Mo (space group Im-3m), Al-B pair (Al on Mo's site and interstitial B), 108-site supercell, 1.96 Å apart, sharing 4 host neighbours, B beside 5 Mo / DFT-r2SCAN / closest B-Mo contact 2.00 Å